First-principles data

With r2SCAN+rVV10, we obtain for a-Ta₀.₃₉La₀.₃₃Hf₀.₂₈Ox (remark: a learned potential made the glass; this method failed its lab check; its conductivities tend to be low) a Allen-Feldman thermal conductivity (100 K) of 0.373 W/(m K), a Allen-Feldman thermal conductivity (150 K) of 0.495 W/(m K), a Allen-Feldman thermal conductivity (200 K) of 0.584 W/(m K), a Allen-Feldman thermal conductivity (250 K) of 0.648 W/(m K), a Allen-Feldman thermal conductivity (400 K) of 0.752 W/(m K) and a Allen-Feldman thermal conductivity (500 K) of 0.784 W/(m K).

Calculations on amorphous Mo61Cu23Al16 with r2SCAN (remark: a learned potential made the glass; some cells are partly ordered) yield a harmonic heat capacity (500 K) of 0.313 J/(g K) and a harmonic heat capacity (600 K) of 0.316 J/(g K).